Simulation summary

[HSEsol] Li2UMo2O10 [P-1], neutral missing O atom (v_O) (site 2 of 5), 30-atom host supercell: computed widest gap in the density of states around E_F = 2.639 eV, computed electronic gap between occupied and empty levels = 1.906 eV
[DFT-LDA] PdRh2S4 [I4_1/amd], neutral S-on-Rh antisite (S_Rh), relative to the pure elements, supercell of 28 atoms (remark: doubtful: it includes the strain energy of another functional's geometry): defect formation enthalpy ΔH_f = 1.40 eV
[vdW-DF2] Rb5Cl4I [C2/m]: E_f = -2.15 eV per atom
[HSE06 hybrid DFT] TaCoCuAl [F-43m], Rh atom occupying a Co lattice site (Rh_Co), 1 out of 8: computed widest gap in the density of states around E_F = 0.343 eV, computed electronic gap between occupied and empty levels = 0.343 eV
[DFT (PBEsol)] Ti2Nb2CN3 [P4/mmm]: E_f = -1.36 eV per atom
[MACE-MPA-0 (machine-learned potential)] ZrCo2Zn [P4/mmm], neutral Co vacancy, 32-atom cell, from the pure elements: defect formation enthalpy ΔH_f = 0.83 eV
[rVV10] Se2S [P2_1], Sb atom occupying a Se lattice site (Sb_Se) (site 2 of 2), 1 out of 24: substitution energy = 0.30 eV
[r2SCAN meta-GGA] SmCuSi [P6_3/mmc]: total magnetic moment per atom = 1.83 μB/atom
[DFT (PBEsol)] BaMgAg2In2 [P-3m1], Pb atom occupying an In lattice site (Pb_In), with 25% lead: density of states N(E) averaged over approximately E_F ± 0.4 eV = 0.481 states/eV per atom
[DFT (PBEsol)] Hf4BC3 [Pm-3m], F atom occupying a B lattice site (F_B), 1 out of 4: density of states N(E) averaged over approximately E_F ± 0.4 eV = 0.196 states/eV per atom
[DFT (PBEsol)] LaHfAs2 [R-3m] (remark: without LO-TO splitting): ω_max(Γ) = 207 1/cm
[r²SCAN+D3(BJ)] 2H-YCuO2 [P6_3/mmc], (11-20)-oriented surface, 5.3 Å thin film (remark: doubtful: it includes the strain energy of another functional's geometry): surface energy σ = 1.35 J m-2
[DD-r²SCANH] Fr2ZnTe2 [C2/c], Bi substituting for Te, 1 in 12 (remark: doubtful): computed widest gap in the density of states around E_F = 1.850 eV
[HSEsol] Al2PSb [R3m], (11-20) surface, 6.2 Å film: computed minimum direct band gap = 0.599 eV
[HSE06 hybrid DFT] IrGe4 [P3_121], Mo atom occupying a Ge lattice site (Mo_Ge) (site 1 of 3), 1 out of 24 (remark: doubtful: it includes the strain energy of another functional's geometry): substitution energy = 1.20 eV
[N12] FeNiGe [P63/mmc], (11-20) surface, 8.0 Å film (remark: not the ground state): vacuum work function = 4.48 eV